crystal	symmetry	functional	result
ordered Ba2Si0.5Ge0.5	R-3m	HLE17	hole mass (harmonic mean over directions) 0.698 m_e
GaInZn	P4/nmm	rev-vdW-DF2	formation energy 0.04 eV/atom
BaAl2PbO6	R-3	HSE06+BSE	binding energy of the lowest direct exciton 1.037 eV; energy of the lowest bright exciton 3.575 eV; refractive index at 589 nm with excitons 1.910
Cd3PbSe6Zn2	Cm	r2SCAN meta-GGA	volume 27.1 Å³/atom